Compound  Case  Method  Remark  C_Q(¹⁷O) [MHz]
InGaZnO<sub>4</sub> in the amorphous phase  O atom (bonded to 2 Ga and 1 Zn; 3.54 Å from the defect) at an O vacancy (charge 0; the missing O was bonded to 1 In and 3 Zn; nearest metals Zn at 1.6 Å, Zn at 1.8 Å, In at 1.9 Å, Zn at 2.5 Å and Ga at 3.3 Å)  LAK on r2SCAN geometries  such values missed their lab check; a learned potential made the glass  4.55